DFT results

| compound | space group | functional | average volume per atom [Å3/atom] |
|---|---|---|---|
| LiRaCl3 | P4/mbm | r2SCAN+rVV10 | 23.5 |